At the SCAN level, a Bi atom occupying a Te lattice site in ordered Hg0.75Zn0.25Te (space group P-43m) (1 of 16 replaced) (remark: doubtful: it includes the strain energy of another functional's geometry) shows an energy of substitution of 1.1 eV.
At the PET-OMat-S (machine-learned potential) level, TaWMo (space group Fmm2) shows a cell volume per atom of 17 Å3/atom.
At the PET-MAD-S 1.6 (machine-learned potential) level, a Zr atom occupying a Ta lattice site in TiTaAl2 (space group Cmmm) (1 of 9 replaced) shows an energy of substitution of -0.3 eV.
According to MACE-MPA-0 (machine-learned potential), V2FeCoPd6Ni6 (space group I-42m) has an E_form of -0.1 eV per atom.
At the DFT-PBE level, ordered Ga0.25Sc0.75N (space group Pm) shows a theoretical density of 4.152 g cm⁻³, an average distance from each atom to its closest neighbor of 2.077 angstrom, a lattice parameter a of 4.536 angstrom, a unit-cell edge length b of 3.617 angstrom, a c-axis length of 6.354 angstrom and a β angle of the conventional unit cell of 90.02 °.
According to PET-OMAD-S (machine-learned potential), an ordered Al0.5Ga0.5P(001) slab (space group Pmmn) (d_slab = 7.2 Å) has a surface energy of 0.7 J/m2.
According to DFT (LDA), a neutral native Pb interstitial in matlockite PbFCl (24 atoms per supercell) (remark: doubtful) has a calculated HOMO-LUMO gap of 0.682 eV.
According to RPBE, a N atom occupying an O lattice site (next to 2 Ta) in TaNbO5 (space group Pmn21) (5% N substitution) has a M_tot per cell of 1 Bohr magnetons and a largest on-site spin moment of 0.787 Bohr magnetons.